First-principles data

formula & symmetry & system & functional & remark & extrinsic diffusion activation energy (fixed vacancy concentration) [eV] \\
\hline
orthorhombic Ni$_2$Si & Pnma & Ca diffusion by exchange with a vacancy, on Ni's site, paired with a vacancy of Ni, axes b < a < c & r2SCAN & this method missed its lab check; an upper bound & 1.22 \\